{"formula": "a bilayer of boron phosphide on WSSe (Se-W-S from the bottom) midway between AbA Ba and AbA Cb stacking", "case": "sites lettered from the bottom, anions in capitals, strained to a common lattice", "xc": "LDA", "remark": "not checked against measurements", "energy referenced to the AbA Ba stacking configuration [meV per unit cell]": -4.42, "vertical separation between the closest atomic planes of neighboring layers [angstrom]": 3.352, "change in electrostatic potential from the bottom vacuum to the top vacuum [mV]": -544.0}